DFT results

YPt₃B₂ in P6/mmm
functional: DFT-PBEsol
bulk resistivity × MFP, basal plane: 13.75 10⁻¹⁶ Ω m²
c-axis resistivity scaling figure of merit (ρ0λ): 5.288 10⁻¹⁶ Ω m²
Poisson's ratio (Hill): 0.316
longitudinal wave velocity of the polycrystalline aggregate: 5.064 km s⁻¹
speed of sound (shear waves, polycrystal): 2.628 km s⁻¹
θD from elastic constants: 364.9 K

KGaSnSeS₃ in P1
functional: DFT (LDA)
remark: doubtful
hole effective mass mh* harmonically averaged over directions: 1.061 mₑ

MnFe₂ZnN in P4/mmm
functional: PBEsol+SOC
DOS near EF (about ±0.2 eV): 1.173 states/eV per atom
largest local magnetic moment (spin contribution): 2.820 Bohr magnetons
largest absolute orbital contribution to an atom's magnetic moment: 0.068 Bohr magnetons

GaAl₄N₂As₃ in I-4m2
functional: PET-OMat-S (machine-learned potential)
cell volume per atom: 17.3 Å³ per atom